Computed values

- LiGaC4N4 (P-43m): r²SCAN computed Eg 6.71 eV